non-crystalline Ga-Zn oxide of metal composition Ga:Zn = 1:1, Ga atom (bonded to 4 O; 3.04 Å from the defect) at interstitial H (charge -1; as a hydroxyl; nearest metals Zn at 2.4 Å, Zn at 2.5 Å, Ga at 2.6 Å, Zn at 2.7 Å and Ga at 2.9 Å) by LAK on r²SCAN geometries (remark: such values missed their lab check; a learned potential made the glass; metals trap two of the electrons) => ⁷¹Ga quadrupole coupling C_Q (eQV_zz/h) 16.6 MHz
c-Si, Au–C defect pair (Au_Si–C_Si), ground-state configuration in each charge state by HSE06 => relaxation volume in charge state +1 with the Fermi level at the valence band maximum -22.0 Å³, relaxation volume (charge state +1, electron reservoir at the CBM) -24.8 Å³, dE_f/dε_∥ ((001) biaxial strain, tension positive, charge state +1, E_F = E_VBM) 169 meV/%, rate of change of the formation energy with uniaxial-stress tensile strain along [110], q = +1, Fermi energy at the valence band edge, lowest value over orientations 5 meV/%, upper limit over orientations of the formation energy vs. tensile strain slope, uniaxial stress along [110], charge +1, Fermi energy at the valence band edge 153 meV/%
hydroxyl-covered (0001) face of alpha-Al2O3 with 15.3 bridged OH groups/nm², band of the bend of OH bonded to two Al (one mode per cell) at the reacting site before the step O-MoCl4* + H2O → O-MoCl3(OH)* + HCl (earlier: MoCl5 binds at O-H and loses Cl as HCl), cell area 1.4 nm² by PBEsol (remark: not checked against measurements) => integrated IR absorption intensity per cell, polarised along the surface normal 2.8 km/mol
Na on W's site in amorphous Ru46W28N26, mean over sites by PBEsol on r²SCAN geometries (remark: not checked against measurements; a learned potential made the glass; only 2 sites gave a value) => substitutional formation energy referenced to bulk Na and bulk W 2.01 eV
α-cristobalite SiO2(101) surface with 4.9 single silanol groups per nm², band of the bend of OH bonded to Si (mixed with the Si-O stretch of OH bonded to Si; motion of the slab's own bonds; the 3rd highest in wavenumber of 3 such; 2 modes per cell) at the reacting site before the step Hf-O-H* + TiCl4 → Hf-O-TiCl3* + HCl (earlier: HfCl4 binds at O-H and loses Cl as HCl, then H2O replaces the grafted group's Cl with OH, releasing HCl (three times)), cell area 1.6 nm² by r²SCAN+rVV10 (remark: not checked against measurements) => integrated IR absorption intensity per cell, polarised along the surface normal 78 km/mol
C (Fd-3m, cubic), B–S defect pair (B_C–S_C), charge -1, atom: S with 3 C at 1.73 to 1.75 Å and 1 B at 1.75 Å, part of the defect by HSE06 ΔSCF on r²SCAN geometries (remark: such values missed their lab check, which had only other elements; one k-point can split like atoms by about 0.3 eV) => S 2p core-level binding energy shift relative to substitutional S on the C site in charge state +2 -7.09 eV
Si diffusion in the Σ9 symmetric tilt grain boundary of fcc Rh with (114) boundary plane and [1-10] tilt axis by RPBE (remark: the same calculation in r2SCAN missed its lab check) => relative energy of substitutional Si, referenced to the most stable Si state there 0.00 eV, excess energy of the Si_Rh–V_Rh defect complex over the most favorable Si state there 0.88 eV, ΔE_int for Si (interstitial or interstitialcy, relative to the most stable Si state there) 1.38 eV
R-type (parallel) bilayer GaS with the stacking sequence AbbA BccB, biaxial strain of +2%, stacking sequence read from the bottom up, capital letters denote anions by r²SCAN+rVV10 (remark: not checked against measurements) => vacuum-aligned VBM (top-side vacuum, at fractional distance 0.17 from Γ to M) -6.083 eV, layer-projected weight of the valence band maximum (VBM) on layer 1 from the bottom 50 %, layer-projected weight of the valence band maximum (VBM) on layer 2 from the bottom 50 %, E_CBM(M) − E_vac (top side) -3.872 eV, wavefunction weight on layer 1 from the bottom at the conduction band edge E_c 48 %, wavefunction weight on layer 2 from the bottom at the conduction band edge E_c 52 %